amorphous InGaZnO4 (cooled at 270 K/ps), In atom (bonded to 6 O; 3.46 Å from the defect) at interstitial H (charge -1; as H on metal; nearest metals Zn at 1.7 Å, Zn at 1.7 Å, Zn at 2.4 Å, Zn at 2.5 Å and Zn at 3.0 Å) / HSE06 on r2SCAN geometries (remark: such values missed their lab check, which had only other elements; a learned potential made the glass; usually not the lowest form at this charge) / ¹¹⁵In C_Q: -213 MHz
amorphous InZnO_x (In/Zn = 1/1), In atom (bonded to 6 O; 3.64 Å from the defect) at an O vacancy holding one H (charge +1; as H on metal; the missing O was bonded to 1 In and 3 Zn; nearest metals Zn at 1.9 Å, Zn at 2.0 Å, Zn at 2.1 Å, Zn at 2.7 Å and In at 3.0 Å) / r²SCAN (remark: such values missed their lab check, which had only other elements; a learned potential made the glass; includes a lasting rearrangement of the glass) / ¹¹⁵In C_Q: -128 MHz / quadrupolar asymmetry parameter η$_Q$: 0.84
amorphous 10:1:1 indium-gallium-zinc oxide, In atom (bonded to 5 O at 2.05 to 2.23 Å), defect-free quenched configuration #4 / r²SCAN (remark: such values missed their lab check, which had only other elements; a learned potential made the glass) / ¹¹⁵In C_Q: 112 MHz / quadrupolar asymmetry parameter η$_Q$: 0.58
amorphous In-Ga-Zn oxide (In:Ga:Zn = 4:1:1), In atom (bonded to 5 O; to 6 O without the defect; 2.28 Å from the defect) at an O vacancy holding one H (charge +1; as H on metal; the missing O was bonded to 1 In and 2 Ga; nearest metals Ga at 1.8 Å, In at 2.3 Å, Ga at 2.7 Å, In at 3.6 Å and In at 3.6 Å) / HSE06 on r2SCAN geometries (remark: such values missed their lab check, which had only other elements; a learned potential made the glass) / ¹¹⁵In C_Q: 373 MHz
amorphous 1:3:2 indium-gallium-zinc oxide, In atom (bonded to 5 O and 1 H; to 6 O without the defect; 1.81 Å from the defect) at interstitial H (charge -1; as H on metal; nearest metals Zn at 1.7 Å, In at 1.8 Å, Ga at 2.8 Å, In at 3.2 Å and Zn at 3.2 Å) / LAK on r2SCAN geometries (remark: such values missed their lab check, which had only other elements; a learned potential made the glass; the structure isn't a minimum in HSE06; usually not the lowest form at this charge) / ¹¹⁵In C_Q: 297 MHz
amorphous 2:1:2 indium-gallium-zinc oxide, In atom (bonded to 6 O; 3.45 Å from the defect) at interstitial H (charge -1; as a hydroxyl; nearest metals Zn at 2.3 Å, Zn at 2.4 Å, In at 2.5 Å, In at 2.7 Å and In at 3.3 Å) / LAK on r2SCAN geometries (remark: such values missed their lab check, which had only other elements; a learned potential made the glass; metals trap two of the electrons, and in HSE06 such forms are almost never as stable as charge +1; includes a lasting rearrangement of the glass) / ¹¹⁵In C_Q: -230 MHz
amorphous InGaO_x (In/Ga = 3/1), In atom (bonded to 6 O; 3.73 Å from the defect) at an O vacancy (charge 0; the missing O was bonded to 3 In; nearest metals In at 1.7 Å, In at 2.0 Å, In at 2.1 Å, In at 3.7 Å and In at 3.7 Å) / HSE06 on r2SCAN geometries (remark: such values missed their lab check, which had only other elements; a learned potential made the glass; the structure isn't a minimum in HSE06; it may ionize in a larger cell) / ¹¹⁵In C_Q: -249 MHz
amorphous InZnO_x (In/Zn = 2/1), In atom (bonded to 5 O and 1 H; to 5 O without the defect; 1.92 Å from the defect) at interstitial H (charge -1; as H on metal; nearest metals In at 1.9 Å, In at 1.9 Å, In at 3.0 Å, In at 3.1 Å and In at 3.4 Å) / r²SCAN (remark: such values missed their lab check, which had only other elements; a learned potential made the glass; the structure isn't a minimum in HSE06; usually not the lowest form at this charge) / ¹¹⁵In C_Q: 257 MHz / quadrupolar asymmetry parameter η$_Q$: 0.54
amorphous In$_2$O$_3$, In atom (bonded to 6 O at 2.06 to 2.31 Å), defect-free quenched configuration #3 / r²SCAN (remark: such values missed their lab check, which had only other elements; a learned potential made the glass) / ¹¹⁵In C_Q: 279 MHz / quadrupolar asymmetry parameter η$_Q$: 0.63
amorphous In-Ga-Zn oxide (In:Ga:Zn = 2:1:1), In atom (bonded to 6 O; 3.84 Å from the defect) at an O vacancy holding one H (charge -1; as H on metal; the missing O was bonded to 2 In and 2 Zn; nearest metals Zn at 1.5 Å, Zn at 2.1 Å, In at 2.5 Å, In at 2.5 Å and In at 2.9 Å) / LAK on r2SCAN geometries (remark: such values missed their lab check, which had only other elements; a learned potential made the glass; it may ionize in a larger cell; metals trap two of the electrons, and in HSE06 such forms are almost never as stable as charge +1; includes a lasting rearrangement of the glass) / ¹¹⁵In C_Q: 262 MHz
amorphous InGaO_x (In/Ga = 1/1), In atom (bonded to 7 O at 2.09 to 2.53 Å), defect-free quenched configuration #4 / r2SCAN with semicore states (remark: such values missed their lab check, which had only other elements; a learned potential made the glass) / ¹¹⁵In C_Q: -201 MHz
amorphous 5:1:3 indium-gallium-zinc oxide, In atom (bonded to 6 O at 2.13 to 2.34 Å), defect-free quenched configuration #1 / r²SCAN (remark: such values missed their lab check, which had only other elements; a learned potential made the glass) / ¹¹⁵In C_Q: -164 MHz / quadrupolar asymmetry parameter η$_Q$: 0.89
amorphous InGaO_x (In/Ga = 1/2), In atom (bonded to 6 O at 2.07 to 2.39 Å), defect-free quenched configuration #1 / r2SCAN with semicore states (remark: such values missed their lab check, which had only other elements; a learned potential made the glass) / ¹¹⁵In C_Q: 252 MHz
amorphous 5:1:6 indium-gallium-zinc oxide, In atom (neighbours O at 2.13, 2.18, 2.24, 2.27 and 2.27 Å; H at 1.84 Å; nearest metal Zn at 2.85 Å; 1.84 Å from the defect) at interstitial H (charge -1; as H on metal; nearest metals In at 1.8 Å, Zn at 2.2 Å, Zn at 2.5 Å, Zn at 3.2 Å and In at 3.3 Å) / LAK on r2SCAN geometries (remark: such values missed their lab check, which had only other elements; a learned potential made the glass; usually not the lowest form at this charge) / ¹¹⁵In C_Q: -252 MHz / quadrupolar asymmetry parameter η$_Q$: 0.48
amorphous 4:2:3 indium-gallium-zinc oxide, In atom (bonded to 5 O and 1 H; to 6 O without the defect; 2.26 Å from the defect) at an O vacancy holding one H (charge +1; as H on metal; the missing O was bonded to 3 In and 1 Zn; nearest metals In at 2.1 Å, In at 2.3 Å, Zn at 2.3 Å, In at 2.4 Å and Zn at 3.2 Å) / LAK on r2SCAN geometries (remark: such values missed their lab check, which had only other elements; a learned potential made the glass) / ¹¹⁵In C_Q: 289 MHz
amorphous 3:1:1 indium-gallium-zinc oxide, In atom (bonded to 6 O at 2.03 to 2.36 Å), defect-free quenched configuration #2 / LAK on r2SCAN geometries (remark: such values missed their lab check, which had only other elements; a learned potential made the glass) / ¹¹⁵In C_Q: -341 MHz
amorphous In-Ga-Zn oxide (In:Ga:Zn = 3:1:2), In atom (bonded to 5 O at 2.07 to 2.23 Å) (the lower in coupling of 2 such), defect-free, quenched sample 2 / LAK on r2SCAN geometries (remark: such values missed their lab check, which had only other elements; a learned potential made the glass) / ¹¹⁵In C_Q: -244 MHz
amorphous 1:4:1 indium-gallium-zinc oxide, In atom (bonded to 5 O at 2.09 to 2.25 Å), defect-free quenched configuration #1 / r2SCAN with semicore states (remark: such values missed their lab check, which had only other elements; a learned potential made the glass; the sign means little, as η is near 1) / ¹¹⁵In C_Q: 279 MHz
amorphous InZnO_x (In/Zn = 5/1), In atom (bonded to 6 O; to 5 O without the defect; 2.61 Å from the defect) at interstitial H (charge -1; as a hydroxyl; nearest metals In at 2.5 Å, In at 2.6 Å, In at 2.6 Å, In at 2.7 Å and In at 3.0 Å) / r²SCAN (remark: such values missed their lab check, which had only other elements; a learned potential made the glass; it may ionize in a larger cell; metals trap two of the electrons, and in HSE06 such forms are almost never as stable as charge +1; includes a lasting rearrangement of the glass) / ¹¹⁵In C_Q: 233 MHz / quadrupolar asymmetry parameter η$_Q$: 0.17
amorphous InZnO_x (In/Zn = 1/3), In atom (bonded to 6 O; 3.65 Å from the defect) at an O vacancy holding one H (charge -1; as H on metal; the missing O was bonded to 2 In and 2 Zn; nearest metals Zn at 1.8 Å, In at 2.0 Å, In at 2.3 Å, Zn at 2.4 Å and Zn at 3.3 Å) / r²SCAN (remark: such values missed their lab check, which had only other elements; a learned potential made the glass; it may ionize in a larger cell; metals trap two of the electrons, and in HSE06 such forms are almost never as stable as charge +1) / ¹¹⁵In C_Q: 112 MHz / quadrupolar asymmetry parameter η$_Q$: 0.81
amorphous 1:2:1 indium-gallium-zinc oxide, In atom (with a share of the trapped electrons; neighbours O at 2.18, 2.22, 2.32 and 2.38 Å; nearest metal Zn at 2.67 Å; 1.62 Å from the defect) at an O vacancy holding one H (charge -1; as H on metal; the missing O was bonded to 3 Ga; nearest metals In at 1.6 Å, Zn at 1.7 Å, In at 2.6 Å, Ga at 2.7 Å and Zn at 3.9 Å) / r²SCAN (remark: such values missed their lab check, which had only other elements; a learned potential made the glass; metals trap two of the electrons, and in HSE06 such forms are almost never as stable as charge +1) / ¹¹⁵In C_Q: -291 MHz / quadrupolar asymmetry parameter η$_Q$: 0.43
amorphous 2:3:1 indium-gallium-zinc oxide, In atom (bonded to 6 O; 3.54 Å from the defect) at an O vacancy (charge +2; the missing O was bonded to 1 In and 2 Ga; nearest metals Ga at 2.2 Å, In at 2.3 Å, Ga at 2.4 Å, Ga at 3.4 Å and Zn at 3.5 Å) / LAK on r2SCAN geometries (remark: such values missed their lab check, which had only other elements; a learned potential made the glass) / ¹¹⁵In C_Q: -99 MHz
amorphous 3:2:1 indium-gallium-zinc oxide, In atom (bonded to 5 O; 2.59 Å from the defect) at interstitial H (charge +1; as a hydroxyl; nearest metals In at 2.4 Å, In at 2.6 Å, Ga at 2.6 Å, Ga at 2.6 Å and Zn at 2.7 Å) / r²SCAN (remark: such values missed their lab check, which had only other elements; a learned potential made the glass) / ¹¹⁵In C_Q: -215 MHz / quadrupolar asymmetry parameter η$_Q$: 0.87
amorphous 2:2:1 indium-gallium-zinc oxide, In atom (with a share of the trapped electrons; neighbours O at 2.14, 2.19, 2.25 and 2.64 Å; nearest metal Zn at 2.62 Å; 3.21 Å from the defect) at interstitial H (charge -1; as a hydroxyl; nearest metals In at 2.6 Å, In at 2.8 Å, In at 2.9 Å, Ga at 3.0 Å and In at 3.1 Å) / LAK on r2SCAN geometries (remark: such values missed their lab check, which had only other elements; a learned potential made the glass; the structure isn't a minimum in HSE06; metals trap two of the electrons, and in HSE06 such forms are almost never as stable as charge +1; includes a lasting rearrangement of the glass) / ¹¹⁵In C_Q: -363 MHz / quadrupolar asymmetry parameter η$_Q$: 0.53